Simulation summary

| Formula | Space group | System | Method | Result |
|---|---|---|---|---|
| Na3SnBi2 | Pmma | - | r2SCAN+rVV10 | net moment 0.0 μB per atom |
| HgW2Te4 | R-3m | - | r2SCAN+rVV10 | net moment 0.0 μB per atom |
| V2BrClF4 | No. 10 | temperature: 300 | Boltzmann equation in r2SCAN+U+rVV10 | mean width of the phonons, as a share of their frequency, in r2SCAN+U with dispersion forces at 300 K 3.2 %; share of the lattice thermal conductivity that is tunnelling between modes at 300 K by the Boltzmann equation in r2SCAN+U 8.87 % |
| In4Bi3 (170) surface | No. 63 | - | r2SCAN+rVV10 | surface energy 0.5 J/m² |
| Bi3Rh3O11 | No. 201 | - | r²SCAN | shear modulus 66 GPa; Young's modulus 174 GPa |
| NiAs-type ScTe (10-11) surface | No. 194 | - | GGA-PBEsol | surface energy 0.9 J/m² |
| Pt2TiO6 | P-31m | temperature: 300 | HSE | lattice thermal conductivity in its best direction at 300 K by the Boltzmann equation in HSE06 27.58 W/(m K); mean lattice thermal conductivity with one isotope of each element at 300 K by the Boltzmann equation in HSE06 24.52 W/(m K); share of the heat-carrying phonons' scattering that is by four-phonon collisions at 300 K by the Boltzmann equation in HSE06 3.5 %; free path beyond which half of the heat is carried at 300 K by the Boltzmann equation in HSE06 48.7 nm; lattice thermal conductivity along a at 300 K by the Boltzmann equation in HSE06 27.58 W/(m K); lattice thermal conductivity along b at 300 K by the Boltzmann equation in HSE06 27.58 W/(m K) |
| Sr4ZnSi7 | No. 156 | - | r²SCAN | bulk modulus 55 GPa |